Compound & Space group & System & Method & Surface energy σ [J m-2] \\
\hline
lanthanum aluminum oxide LaAl3O6 & C2/c, no. 15 & (001) surface, 10.9 Å thin film & HSE06 hybrid DFT & 1.6 \\